Simulation summary

CdSnO3 (P21/m), under uniaxial strain of -0.75% in the [010] direction by MACE-MPA-0 (machine-learned potential) -> E_strain 0.391 meV atom⁻¹, tension-positive uniaxial stress -1.081 GPa